{"compound": "Hf5Ir11Pd2Pt2", "space_group": "P4/mmm", "method": "DFT (r2SCAN)", "computed bandgap [eV]": 0.00}